First-principles data

At the RPA@r2SCAN level, trigonal MgV₂O₆ in P3̄1m shows a formation energy of -2.43 eV per atom. Experiment gives MgV2O6 (C2/m) a formation enthalpy of -2.5353 eV/atom (298 K).
According to RPA@PBEsol, trigonal FeNi₂ in P3̄m1 (remark: doubtful: it includes the strain energy of another functional's geometry) has a formation energy of -0.01 eV per atom.
At the r2SCAN meta-GGA level, tetragonal Cr₂Ru₃Al in P4/mmm (remark: doubtful: it includes the strain energy of another functional's geometry) shows a formation energy of -0.16 eV per atom.
At the PET-OMAD-S (machine-learned potential) level, hexagonal LaLiGa in P6₃/mmc shows a formation energy of -0.39 eV per atom.